Crystal & Space group & Method & Shear modulus [GPa] & Young's modulus [GPa] \\
\hline
Mg$_{2}$MnPd$_{6}$ & Pnma, No. 62 & r2SCAN & 47 & 128 \\